| Crystal | Case | Functional | Remark | Mean length of the stretching bonds [Å] | Cartesian force constant between the bond's two atoms (along the bond) [eV/Å²] | Share of the named motion in the band [%] |
|---|---|---|---|---|---|---|
| β-Si3N4(0001) with 6.0 NH2 and 6.0 NH per nm² | band of the antisymmetric C-H stretch of CH2 bonded to two C (mixed with the antisymmetric C-H stretch of CH2 bonded to C and Si; antisymmetric C-H stretch of CH3 bonded to C; one mode per cell) at the reacting site after the step N-H* + Si(nPr)Cl3 → N-Si(nPr)Cl2* + HCl, 1.5 nm² cell | r2SCAN+rVV10 | the product may have lower forms | 1.095 | 29.3 | 54 |